DFT results

InGaZnO4 quenched into the amorphous state at 270 K ps⁻¹, O atom (bonded to 2 In and 2 Zn at 1.90 to 2.28 Å) (the higher in coupling of 2 such), defect-free, quenched sample 6 | LAK on r²SCAN geometries (remark: such values missed their lab check; a learned potential made the glass) | quadrupole coupling C_Q of ¹⁷O 1.29 MHz